Computed values

Compound	System	Method	Remark	Theoretical band center of the lowest impurity band in the band gap, measured from the valence band maximum [eV]	Theoretical lowest in-gap impurity band, lower edge relative to the valence band maximum [eV]	Theoretical top of the lowest impurity-state band in the gap above the valence band maximum [eV]	Filling of the lowest impurity band in the gap [%]	Localization on Ce of the lowest impurity band in the gap [%]	Ce neighbor projection of the lowest in-gap impurity band [%]
Zn<sub>2</sub>SnO<sub>4</sub> (P<sub>4122</sub>) with 25% of the Sn sites occupied by Ce (3.1×10²¹ cm⁻³)	periodic dopants in charge state q = 0, undoped lattice parameters from r2SCAN, w/o SOC	TASK on r2SCAN geometries	not checked against measurements	2.50	2.49	2.51	0.0	99	0.0
Ce-doped rutile GeO<sub>2</sub> (P42/mnm) with 4.17% of the Ge sites substituted (1.5×10²¹ cm⁻³)	neutral-dopant supercell, cell held at the pristine r2SCAN lattice, point symmetry mmm at the site, spin-orbit coupling omitted	TASK on r2SCAN geometries	not checked against measurements; another form is close in energy, and other methods may prefer it	3.08	2.87	3.22	0.0	98	2